Simulation summary

According to DFT-HSE06, Li$_2$Ga$_7$ in No. 8 has a theoretical least direct gap of 0.89 eV and a theoretical band gap with spin-orbit coupling of 0.31 eV.

At the r2SCAN+rVV10 level, RbKLi2Se2 in P4mm shows a nearest neighbours (Li–Se) of 2.64 Å, a nearest neighbours (K–Li) of 3.33 Å and a nearest neighbours (Rb–Li) of 3.40 Å.

At the DFT-r2SCAN level, Li$_{13}$Si$_4$ in No. 55 shows a mean interband ε2 from 800 to 2500 nm of 9.5.

According to r2SCAN shifted to the HSE06 gap, ScNb$_3$Se$_6$ in No. 193 has a refractive index at long wavelengths of 3.68, an electronic permittivity of 13.5, a refractive index at 589 nm of 4.32, a birefringence at long wavelengths of 0.478, a birefringence at 589 nm of 0.857 and an onset of direct absorption at 1 per μm of 1.17 eV.